Simulation summary

Formula; Case; Functional; Remark; log10 k_fwd (s⁻¹) at 200 °C; log10 k_fwd (s⁻¹) at 300 °C; log10 k_fwd (s⁻¹) at 400 °C
reaction dmap* → CH3N(CH2)CH2CH(CH3)O* + H* on Al/Cu-terminated θ-CuAl2(101); dmap: 1-dimethylamino-2-propoxide; harmonic transition-state theory on r2SCAN+rVV10//rev-vdW-DF2; the same calculation in rev-vdW-DF2 missed its lab check on barriers; -1.4; 1.1; 2.9